* delafossite PdCoO2 [R-3m]: SCAN (remark: doubtful: it includes the strain energy of another functional's geometry) E_form -1.23 eV per atom
* CuCoMnO4 [Cmcm]: PBE+U E_form -1.33 eV per atom
* ZrMoPt4Si6 [Pm]: WC (remark: doubtful: it includes the strain energy of another functional's geometry) E_form -0.71 eV per atom
* SrGa2Sn2 [#44]: r2SCAN (remark: doubtful: it includes the strain energy of another functional's geometry) E_form -0.30 eV per atom
* Al2PAs [Cm]: PBEsol E_form -0.50 eV per atom
* Al2SbBi [#99]: LDA E_form 0.06 eV per atom
* Pb2STe [#123]: SCAN (remark: doubtful: it includes the strain energy of another functional's geometry) E_form -0.40 eV per atom
* MnCoB3 [Cmcm]: PBE E_form -0.33 eV per atom
* CdZrO3 [Pm-3m]: LAK E_form -2.52 eV per atom
* Ba3Si [P63/mcm]: PBE+D3(BJ) E_form -0.05 eV per atom
* Zr3Ni2Zn [Fd-3m]: PBE E_form -0.31 eV per atom
* Sn4SeS3 [#221]: MACE-MPA-0 (machine-learned potential) E_form -0.41 eV per atom
* TaNb2P3 [#65]: PBE (remark: doubtful: it includes the strain energy of another functional's geometry) E_form -0.58 eV per atom
* BeSc3PS4 [P-43m]: PBE E_form -1.39 eV per atom
* Nb5Mo3 [#155]: PET-OMat-S (machine-learned potential) E_form 0.08 eV per atom
* BiNbTe4 [Imma]: LDA (remark: doubtful: it includes the strain energy of another functional's geometry) E_form -0.16 eV per atom